Calculated properties

When the (0001) surface of LaAg3Sb2S6 (R3) is calculated with r2SCAN+rVV10, the γ_surf is 0.4 J/m^2.